First-principles data

We ran G₀W₀@r2SCAN, with spin-orbit coupling where it matters, averaged at 300 K, over all directions on In6WO12 in #148 and found that its average electron effective mass me* from G0W0 is 0.241 m0.

We ran r2SCAN+rVV10 on Bi3Se2S2 in #12 and found that its transport spin polarisation Pt (negative for minority spin) is 0.00 %, its √⟨v_F²⟩ is 5.22 10⁵ m/s, its minimum plasma energy ħω_p over all directions is 1.43 eV, its bulk resistivity times mean free path, ρ0λ is 31.3 10⁻¹⁶ Ω m², its best-axis ρλ product is 16.0 10⁻¹⁶ Ω m² and its (ρλ)_max (worst axis) is 100.8 10⁻¹⁶ Ω m².

When Ca2MnTaO6 in #11 is calculated with DFT-r2SCAN, the net magnetic moment μ is 0.0 μB/atom.

We ran DFT-r2SCAN on V7Mo in R-3m and found that its atomic volume is 14 Å³ per atom.